| Crystal | Space group | Theory | Result |
|---|---|---|---|
| Ba₂InO₃F | P4/nmm | r2SCAN | conduction-band density-of-states effective mass 0.41 m_e; Nc at room temperature 6.6e+18 cm^-3; energy separation between the two lowest conduction bands 0.18 eV; hole effective mass 0.90 m_e; density of states effective mass of holes 2.3 m_e; effective density of states at the valence band edge at room temperature 9e+19 cm^-3 |
| Na₄ZrMo₄O₁₆ | I4₁/a | r2SCAN | conduction-band density-of-states effective mass 5.0 m_e; Nc at room temperature 2.8e+20 cm^-3; energy separation between the two lowest conduction bands 0.00 eV; hole effective mass 17 m_e; density of states effective mass of holes 17 m_e; effective density of states at the valence band edge at room temperature 1.8e+21 cm^-3 |
| CsRb2YCl6 | P21/c | r2SCAN+rVV10 | conduction-band density-of-states effective mass 3.0 m_e; Nc at room temperature 1.3e+20 cm^-3; energy separation between the two lowest conduction bands 0.00 eV; hole effective mass 9.6 m_e; density of states effective mass of holes 15 m_e; effective density of states at the valence band edge at room temperature 1.4e+21 cm^-3 |
| C3H3NOS2 | P21/c | r2SCAN+rVV10 | conduction-band density-of-states effective mass 4.2 m_e; Nc at room temperature 2.2e+20 cm^-3; energy separation between the two lowest conduction bands 0.00 eV; hole effective mass 5.5 m_e; density of states effective mass of holes 5.5 m_e; effective density of states at the valence band edge at room temperature 3.2e+20 cm^-3 |
| Li2Fe3SbO8 | P63mc | r2SCAN+U | conduction-band density-of-states effective mass 8.9 m_e; Nc at room temperature 6.6e+20 cm^-3; energy offset of the next same-spin conduction band 0.00 eV; hole effective mass 2.3 m_e; density of states effective mass of holes 6.5 m_e; effective density of states at the valence band edge at room temperature 4.1e+20 cm^-3 |
| Ga₂TaSbO₈ | Cmmm | r2SCAN | conduction-band density-of-states effective mass 0.83 m_e; Nc at room temperature 1.9e+19 cm^-3; energy separation between the two lowest conduction bands 1.38 eV; hole effective mass 1.7 m_e; density of states effective mass of holes 1.6 m_e; effective density of states at the valence band edge at room temperature 5.3e+19 cm^-3 |
| CaP₃ | C2/m | r2SCAN | conduction-band density-of-states effective mass 0.72 m_e; Nc at room temperature 1.5e+19 cm^-3; energy separation between the two lowest conduction bands 0.80 eV; hole effective mass 0.49 m_e; density of states effective mass of holes 0.90 m_e; effective density of states at the valence band edge at room temperature 2.1e+19 cm^-3 |
| La(SeO₃)F | P1̄ | r2SCAN | conduction-band density-of-states effective mass 4.5 m_e; Nc at room temperature 2.4e+20 cm^-3; energy separation between the two lowest conduction bands 0.13 eV; hole effective mass 3.0 m_e; density of states effective mass of holes 5.0 m_e; effective density of states at the valence band edge at room temperature 2.8e+20 cm^-3 |